First-principles data

Crystal; System; Method; Remark; Only stable charge state within the gap of amorphous InGaZnO₄ [e]
Ga-site W near the a-Al₂O₃/a-InGaZnO₄ interface; 6.7 Å deep in a-InGaZnO₄, measured from interface 1; TASK; "one site in one model; shallow levels aren't counted; includes a wider rearrangement of the stack"; 3
O vacancy with added H and OH near the interface of amorphous SiO2 on amorphous InGaZnO4 (model 2); 1.7 Å deep in a-SiO₂, measured from interface 1; r2SCAN meta-GGA; "one site in one model; shallow levels aren't counted; a lower structure may be missing"; 0.00